Within one-shot HSE06 on r2SCAN+rVV10 orbitals and geometries, a free-standing (110) film of 13 cation layers cut from anatase (I41/amd) TiO2 (bare) (remark: this method missed its lab check; the k-mesh can miss a band edge) is found to have an average bulk-referenced IP of the two surfaces of 8.02 eV.

Within rev-vdW-DF2, a 0°-aligned BN/BN bilayer (bottom layer Ab, top layer Bc) (biaxial strain of -4%, stacking sequence read from the bottom up, capital letters denote anions) (remark: not checked against measurements) is found to have an electrostatic potential offset between vacuum plateaus (top minus bottom) of 110.3 mV, an ω_shear (rigid layers) of 33.0 1/cm, a wavenumber of the rigid-layer breathing mode of 86.3 1/cm and a V_top − V_bottom (mean electrostatic potential at each layer's atoms) of 107.0 mV.

solid Co(C12H13)2 (C12H13 has SMILES Cc1cc2c(C)ccc(C)[c-]2c1) (molecular crystal, space group P-1, Z = 1 in the primitive cell) was studied in r2SCAN+rVV10//rev-vdW-DF2 (remark: the same calculation in rev-vdW-DF2 missed its lab check on differences between like compounds), where its E_sub (no ZPE or thermal corrections) equals 130.6 kJ mol⁻¹ and its molar enthalpy of sublimation at T = 298 K, taken as the electronic sublimation energy minus 2RT equals 125.6 kJ mol⁻¹.

Within detailed balance with unit sticking on rev-vdW-DF2, HCl_ads on molybdenum (110) (remark: this method missed its lab check on binding energies; some starts fell apart, so it may be short-lived) is found to have a log10 of the rate constant for desorption in s⁻¹ at 200 °C of 10.5, a log10 of the rate constant for desorption in s⁻¹ at 300 °C of 11.1 and a log10 of the rate constant for desorption in s⁻¹ at 400 °C of 11.4.

Within B2GP-PLYP-D3(BJ)//ωB97X-D3(BJ), ion-pair production of [BCl2]⁺ and [BCl2]⁻ from B2Cl4 by electron impact in the gas phase (parent molecule: diboron tetrachloride) (remark: not checked against measurements) is found to have a reaction threshold energy from thermochemistry at 0 K of 10.34 eV.

C on Si's site next to interstitial H in alpha-quartz SiO2 in P3221 (in its lowest form at each charge) was studied in DD-r2SCAN (remark: not checked against measurements), where its P_min (q = +1, E_F at VBM), lowest principal value of the elastic dipole tensor P_ij (P > 0 for expansion) equals -7.3 eV, its middle eigenvalue of the elastic dipole tensor, charge state +1, E_F at the valence band maximum (positive for lattice expansion) equals -6.2 eV and its highest elastic dipole principal value for the defect with charge +1, Fermi level at the top of the valence band (expansion positive) equals 2.5 eV.

the gas-phase reaction Si(OEt)4 + H2O → Si(OH)(OEt)3 + EtOH was studied in transition-state theory on ωB97M-V//PBE0-D3(BJ) (remark: not checked against measurements; the barrier from the reactants' complex may be much higher), where its common logarithm of the pseudo-unimolecular rate constant in s⁻¹ at 200 °C with the co-reactant at 100 Pa equals -8.0, its common logarithm of the pseudo-unimolecular rate constant in s⁻¹ at 300 °C with the co-reactant at 100 Pa equals -6.3 and its common logarithm of the pseudo-unimolecular rate constant in s⁻¹ at 400 °C with the co-reactant at 100 Pa equals -5.1.

Within r2SCAN + a Boltzmann size-effect model, ZrIr in Cmcm ((110) top surface, current in that plane and perpendicular to [001], single crystal with fully diffuse surfaces) (remark: not checked against measurements; its bulk resistivity comes from a calculation that missed its lab check) is found to have a thin-film resistivity at 295 K and 5 nm thickness of 94.6 uOhm cm, a thin-film resistivity at 295 K and 10 nm thickness of 69.1 uOhm cm and a thin-film resistivity at 295 K and 20 nm thickness of 54.9 uOhm cm.